First-principles data

Within r²SCAN+rVV10, a 5-layer stack of MoS2 in AbA BcB CaC BcB CaC stacking (site order: bottom to top, uppercase = anion) (remark: not checked against measurements) is found to have an interlayer E_bind (per interface) of 22.13 meV Å⁻². The Si(i) defect in anatase (TiO2) was studied in DD-RSH-CAM (remark: this charge state isn't settled), where its minimum Si–O interatomic distance in charge state +4 equals 1.66 Å and its minimum Si–O interatomic distance in charge state +3 equals 1.65 Å. an isolated pair of neutral P and I atoms (lowest electronic state found, relative to the separate atoms) was studied in scalar-relativistic PBE0 (remark: not checked against measurements), where its interatomic potential energy U(r) at r = 0.25 Å equals 8368.9 eV, its interatomic potential energy U(r) at r = 0.3 Å equals 5588.4 eV, its interatomic potential energy U(r) at r = 0.35 Å equals 3834.0 eV, its interatomic potential energy U(r) at r = 0.4 Å equals 2693.2 eV, its interatomic potential energy U(r) at r = 0.45 Å equals 1953.9 eV and its interatomic potential energy U(r) at r = 0.5 Å equals 1461.1 eV. Within transition-state theory on r²SCAN+rVV10, the reaction Si-O + HF → Si-F + H-O of one molecule with one Si-O bond in SiO2 (amorphous, densified) (single typical site: bond length 1.63 Å, Si under attack with 4 O neighbors, departing O with 2 Si neighbors and a bond angle of 148°) (remark: not checked against measurements; the glass is a bond-switching model; no tunnelling or back reaction) is found to have a base-10 logarithm of the ZPE-inclusive rate prefactor in s⁻¹ at 25 °C of 13.9, a log10 of the reaction rate constant k in s⁻¹ at 400 °C, starting from the molecular precursor state beside the bond of 10.3, a reaction rate per bond at 400 °C in equilibrium with a gas reservoir at 1 bar (log10 of the value in s⁻¹) of -2.4, a base-10 logarithm of the ZPE-inclusive rate prefactor in s⁻¹ at 400 °C of 13.2, a log10 of the reaction rate constant k in s⁻¹ at 900 °C, starting from the molecular precursor state beside the bond of 11.3 and a reaction rate per bond at 900 °C in equilibrium with a gas reservoir at 1 bar (log10 of the value in s⁻¹) of 0.9.